* monoclinic HfO2 (space group P2_1/c), Sn–F complex (SnHf–FO), charge 0, spin 1/2, on the O site with 3 Hf at a mean 2.08 Å, about C1 symmetry, nucleus: O with 2 Hf at 2.04 to 2.06 Å and 1 Sn at 2.15 Å, 2.15 Å from the atom with the most spin: PBEsol on HSE06 geometries (remark: this charge is never the stable one) isotropic ¹⁷O HFCC -30.1 MHz, axial component of the ¹⁷O hyperfine tensor, (A∥ − A_iso)/2 -8.59 MHz, e²qQ/h for ¹⁷O 1.21 MHz, integrated spin magnetization in the atom's Voronoi volume 0.059 electrons
* m-ZrO2, Ta–Ga complex (TaZr–GaZr), charge +1, spin 1/2, about C1 symmetry, nucleus: O with 1 Ga at 2.15 Å and 2 Zr at 2.27 to 2.30 Å, with the most spin: PBEsol on HSE06 geometries (remark: a lower, rearranged state exists) isotropic ¹⁷O HFCC -22.7 MHz, axial component of the ¹⁷O hyperfine tensor, (A∥ − A_iso)/2 -88.1 MHz, e²qQ/h for ¹⁷O -8.52 MHz, integrated spin magnetization in the atom's Voronoi volume 0.613 electrons
* rutile GeO2, N–F complex (NO–FO), charge +1, spin 1/2, about C2v symmetry, nucleus: O with 3 Ge at 1.88 to 1.92 Å, 2.7 Å from the atom with the most spin, mean of 4 alike: PBEsol on HSE06 geometries isotropic ¹⁷O HFCC -0.98 MHz, axial component of the ¹⁷O hyperfine tensor, (A∥ − A_iso)/2 -3.94 MHz, e²qQ/h for ¹⁷O 7.29 MHz, integrated spin magnetization in the atom's Voronoi volume 0.020 electrons
* ordered Hf0.5Zr0.5O2 (space group Pc), H–Mg complex (H_i–Mg_Hf), polar orthorhombic phase, Hf and Zr in alternate (001) planes, charge 0, spin 1/2, about C1 symmetry, nucleus: O with 2 Hf at 2.02 to 2.22 Å and 1 Zr at 2.17 Å, 2.59 Å from the atom with the most spin: HSE06 (remark: this charge is never the stable one) isotropic ¹⁷O HFCC -14.2 MHz, axial component of the ¹⁷O hyperfine tensor, (A∥ − A_iso)/2 -12.5 MHz, e²qQ/h for ¹⁷O 1.87 MHz, η_EFG 0.71, integrated spin magnetization in the atom's Voronoi volume 0.071 electrons, atomic s spin population ρ_s (PAW sphere) 0.002 electrons
* theta-Al2O3 (space group C2/m), vacancy–N complex (VO–NO), charge 0, spin 1/2, on the O site with 3 Al at a mean 1.83 Å and the O site with 4 Al at a mean 1.93 Å, about Cs symmetry, nucleus: O with 3 Al at 1.76 to 1.88 Å, 3.19 Å from the atom with the most spin, mean of 2 alike: DD-PBE0 on HSE06 geometries (remark: this charge is never the stable one) isotropic ¹⁷O HFCC -12.6 MHz, axial component of the ¹⁷O hyperfine tensor, (A∥ − A_iso)/2 -2.42 MHz, e²qQ/h for ¹⁷O 2.80 MHz, integrated spin magnetization in the atom's Voronoi volume 0.029 electrons
* cubic Y2O3 (space group Ia-3), Si on Y's site next to a vacancy of Y, charge -1, spin 1/2, on the Y site with 6 O at a mean 2.28 Å and the Y site with 6 O at a mean 2.28 Å, about C1 symmetry, nucleus: O with 1 Si at 1.68 Å and 3 Y at 2.53 to 2.87 Å, 2.72 Å from the atom with the most spin: HSE06 (remark: this charge is never the stable one) isotropic ¹⁷O HFCC -11.4 MHz, axial component of the ¹⁷O hyperfine tensor, (A∥ − A_iso)/2 -9.53 MHz, e²qQ/h for ¹⁷O -4.05 MHz, η_EFG 0.22, integrated spin magnetization in the atom's Voronoi volume 0.052 electrons, atomic s spin population ρ_s (PAW sphere) 0.002 electrons
* hexagonal La2O3 (space group P-3m1), Bi on La's site, charge +1, spin 1/2, about C3v symmetry, nucleus: O with 1 Bi at 2.14 Å and 3 La at 2.48 to 2.61 Å, with the most spin, mean of 3 alike: r2SCAN on HSE06 geometries (remark: this charge is never the stable one; in a test radical the isotropic part was over 25% off the all-electron value) isotropic ¹⁷O HFCC -35.4 MHz, axial component of the ¹⁷O hyperfine tensor, (A∥ − A_iso)/2 -26.7 MHz
* HfSiO4 (space group I41/amd), Si on Hf's site next to Y on Hf's site, charge -2, spin 1/2, about C1 symmetry, nucleus: O with 1 Si at 1.60 Å and 1 Hf at 2.13 Å, 2.48 Å from the atom with the most spin: DD-PBE0 on HSE06 geometries isotropic ¹⁷O HFCC -76.3 MHz, axial component of the ¹⁷O hyperfine tensor, (A∥ − A_iso)/2 -6.38 MHz, e²qQ/h for ¹⁷O -2.57 MHz, integrated spin magnetization in the atom's Voronoi volume 0.056 electrons
* rutile (TiO2), Co substitutional on Ti (CoTi), charge +1, spin 1, about C1 symmetry, nucleus: O with 3 Ti at 1.94 to 1.98 Å, 2.83 Å from the atom with the most spin: DD-PBE0 on HSE06 geometries (remark: this charge is never the stable one) isotropic ¹⁷O HFCC -1.48 MHz, axial component of the ¹⁷O hyperfine tensor, (A∥ − A_iso)/2 -1.57 MHz, e²qQ/h for ¹⁷O 1.53 MHz, integrated spin magnetization in the atom's Voronoi volume 0.017 electrons
* alpha-quartz SiO2 (space group P3221), B on Si's site next to interstitial K, charge +1, spin 1/2, about C1 symmetry, nucleus: O with 2 Si at 1.59 to 1.62 Å, 2.6 Å from the atom with the most spin: PBEsol on HSE06 geometries isotropic ¹⁷O HFCC -1.43 MHz, axial component of the ¹⁷O hyperfine tensor, (A∥ − A_iso)/2 -7.89 MHz, e²qQ/h for ¹⁷O -4.35 MHz, integrated spin magnetization in the atom's Voronoi volume 0.045 electrons
* antiferrodistortive SrTiO3, Ru substitutional on Ti (RuTi), charge +1, spin 3/2, about C1 symmetry, nucleus: O with 1 Ru at 1.90 Å, 1 Ti at 2.09 Å and 2 Sr at 2.72 Å, 1.9 Å from the atom with the most spin: HSE06 (remark: some of the distortion may be the host's own) isotropic ¹⁷O HFCC -4.23 MHz, axial component of the ¹⁷O hyperfine tensor, (A∥ − A_iso)/2 5.40 MHz, e²qQ/h for ¹⁷O -4.48 MHz, η_EFG 0.03, integrated spin magnetization in the atom's Voronoi volume 0.177 electrons, atomic s spin population ρ_s (PAW sphere) 0.003 electrons